First-principles data

r2SCAN+SOC gives BiIn$_2$Ca (No. 123) an average DOS within approximately ±0.4 eV of the Fermi level of 0.437 states/eV per atom. DFT (PBEsol) predicts that a neutral Sr vacancy in LiSr2RuO6 (Fm-3m) (40-atom cell) has an average DOS within approximately ±0.4 eV of the Fermi level of 0.397 states/eV per atom. DFT (PBEsol) gives a neutral Zr monovacancy (V$_\text{Zr}$) in Zr$_2$C (No. 164) (27-site supercell) an average DOS within approximately ±0.4 eV of the Fermi level of 0.843 states/eV per atom. r2SCAN+rVV10 gives a Ge atom occupying an As lattice site (Ge$_\text{As}$) in PtLaAs (No. 194) (1/12 substitution) an average DOS within approximately ±0.4 eV of the Fermi level of 0.249 states/eV per atom. BEEF-vdW gives a neutral Au monovacancy (V$_\text{Au}$) in Ga$_2$ZnAuSr (No. 119) (25-site supercell) an average DOS within approximately ±0.4 eV of the Fermi level of 0.458 states/eV per atom. DFT (PBEsol) predicts that a neutral Sc monovacancy (V$_\text{Sc}$) (6-fold site) in Fe$_4$Sc$_3$Ge$_2$Si$_2$ (No. 71) (33-site supercell) (remark: not the ground state) has an average DOS within approximately ±0.4 eV of the Fermi level of 0.900 states/eV per atom, a spin polarization near the Fermi level of -33.97 %, a total spin magnetic moment of the cell of 18.48 μ_B and a maximum local spin moment of 1.710 μ_B. vdW-DF-cx gives W substituting for Cr in Y2CrMoCSi2 (Cm) (1 in 4) an average DOS within approximately ±0.4 eV of the Fermi level of 0.401 states/eV per atom. r2SCAN+SOC gives Pb substituting for Sn in La5Ir2Sn (Fmmm) (1 in 4) an average DOS within approximately ±0.4 eV of the Fermi level of 0.883 states/eV per atom. rSCAN predicts that neutral Fe on the Si site (Fe$_\text{Si}$) (next to 1 Fe, 6 Mn and 6 Si) in FeMn$_3$Si$_4$ (No. 146) (32-site supercell) has an average DOS within approximately ±0.4 eV of the Fermi level of 0.456 states/eV per atom, a spin polarization near the Fermi level of -32.15 %, a total spin magnetic moment of the cell of 34.5 μ_B and a maximum local spin moment of 2.894 μ_B. DFT-LDA gives VHf$_3$CN$_3$ (No. 38) an average DOS within approximately ±0.4 eV of the Fermi level of 0.392 states/eV per atom, a spin polarization near the Fermi level of 6.85 % and a maximum local spin moment of 0.723 μ_B. HSEsol gives NbS$_2$ (No. 187) an average DOS within approximately ±0.4 eV of the Fermi level of 0.613 states/eV per atom. vdW-DF2 gives PtHfSe$_2$Te$_2$ (No. 164) an average DOS within approximately ±0.4 eV of the Fermi level of 0.218 states/eV per atom.